Formula & Symmetry & System & Theory & Calculated widest band gap in the vicinity of the Fermi level [eV] & Calculated energy gap between occupied and unoccupied states [eV] \\
\hline
Cs2GeI4 & I4/mmm & neutral Cs vacancy, 35-atom cell & WC & 0.996 & 0.000 \\
MgHfTi2O7 & C2 & - & GW (G0W0 from PBEsol) & 6.199 & 6.199 \\
Zn7S4Se3 & R3 & - & DFT-HSE06 & 2.823 & 2.823 \\
ordered AlP0.5Sb0.5 & Cm & As_Sb (site 1 of 3), 16.7% As & DFT-HSE06 & 1.425 & 1.425 \\
SrSnF6 & R-3 & - & DFT-HSE06 & 8.108 & 8.108 \\
ordered Hf0.75Zr0.25S2 & - & Te_S (next to 2 Hf and 1 Zr) in a sheet, 1 in 24 & DFT-r2SCAN & 1.376 & 1.376 \\
Al5As3Se3 & Pm & - & DFT-PBEsol & 1.126 & 1.126 \\
In2GaBP4 & Pm & - & DFT-HSE06 & 0.888 & 0.888 \\